| Crystal | System | Functional | Remark | Result |
|---|---|---|---|---|
| RhO(CH2CHCH2) adsorbed on Rh(100) | - | optB88-vdW//rev-vdW-DF2 | the same calculation in rev-vdW-DF2 missed its lab check | ΔE_form (ref. Rh(s), CH4(g), H2O(g), H2(g)) 2.65 eV |
| near-interface Mo vacancy in the amorphous SiO2/monolayer MoS2 stack | 3.1 Å into the monolayer MoS2 from interface 2, at a site bonded to 6 S, Fermi level at the VBM of monolayer MoS2, against bcc Mo | HISS | one site in one model; the carrier is trapped on other atoms nearby; a hybrid's energy for a metal is a doubtful reference; not checked against measurements | defect formation energy in charge state -1 8.70 eV |
| Ir(cyclo[C(CH2)CHCHCHCH])/Ir(100) | - | RPBE//rev-vdW-DF2 | the same calculation in rev-vdW-DF2 missed its lab check; an adsorbate's ring lies on the surface, and has nearly left its metal | formation energy referenced to solid Ir and gas-phase CH4 and H2 6.50 eV |
| Rh(cyclo[CCHCHCHCH]) adsorbed on Al/Rh-terminated RhAl(110) precovered with 3.0 Cl per nm² | surface cell area 1.01 nm² | rev-vdW-DF2 | this method missed its lab check on clean surfaces | formation energy referenced to solid Rh and gas-phase CH4 and H2 6.03 eV |
| SiH3SiHSiH3 adsorbed on a silicon-terminated C54 TiSi2(111) surface already carrying 1.7 C6H6 per square nanometer | surface cell area 1.82 nm² | optB88-vdW//rev-vdW-DF2 | the same calculation in rev-vdW-DF2 missed its lab check on clean surfaces; an adsorbate has partly split | energy of formation from SiH4(g) and H2(g) -0.70 eV |
| atomic Cu on H-precovered (19.2 nm⁻²) Al-terminated θ-CuAl2(001) | surface cell area 1.46 nm² | rev-vdW-DF2 | this method missed its lab check on clean surfaces | formation energy against Cu(s) -0.20 eV |
| HfH(cyclo[CCHCHCHCH])(NH) adsorbed on Hf/N-terminated HfN(100) | - | optB88-vdW//rev-vdW-DF2 | the same calculation in rev-vdW-DF2 missed its lab check | ΔE_form (ref. Hf(s), CH4(g), NH3(g), H2(g)) 1.69 eV |
| interstitial hydrogen in amorphous indium silicon oxide (In:Si = 14:1) | averaged over sites, E_F = CBM, ½H2 reference | r2SCAN | a learned potential made the glass; not checked against measurements | formation energy in charge state +1 -1.36 eV; ΔE_f for q = -1, considering only hydridic H for q = -1 1.70 eV |
| Si vacancy near the interface of a Hf0.5Zr0.5O2/SiO2 stack on Si(001) | 7.2 Å into the Si from interface 1, upper (001) face of Si against SiO2, site bonded to 4 Si, E_F at the Si VBM, vs. Si | HSE06 | one site in one model; the defect moves or rebonds away from this site; not checked against measurements | defect formation energy in charge state -1 4.73 eV |
| Si_C near the SiO2/4H-SiC polar-face interfaces (model 3) | 3.8 Å into the 4H-SiC from interface 1, the Si face, (0001), of 4H-SiC against SiO2, at a site bonded to 4 Si, Fermi level at the VBM of 4H-SiC, against Si and graphite | HISS | one site in one model; not checked against measurements | defect formation energy in charge state +2 3.74 eV; defect formation energy in charge state +1 3.53 eV; defect formation energy in charge state 0 3.98 eV |
| interstitial H in amorphous In-Sn-Zn oxide (In:Sn:Zn = 3:1:2) | mean over sites, Fermi level at the conduction band minimum, against ½H2 | HSE06 (relaxed in HSE06) | a learned potential made the glass; not checked against measurements; some of its traps are shallow in r2SCAN, and may ionise in a larger cell | formation energy in charge state -1 0.70 eV |
| interstitial oxygen close to the interface between Al2O3 and Al0.25Ga0.75N(0001) | 0.5 Å into the Al0.25Ga0.75N from interface 1, the Ga face, (0001), of Al0.25Ga0.75N against Al2O3, bonded to 1 Al + 3 Ga at charge +2, bonded to 1 Al + 2 Ga at charge -2, Fermi level at the VBM of Al0.25Ga0.75N, against O2 molecules | HSE06 | one site in one model; includes a wider rearrangement of the stack; the defect moves or rebonds away from this site; its depth differs with its charge; not checked against measurements | defect formation energy in charge state -2 6.98 eV |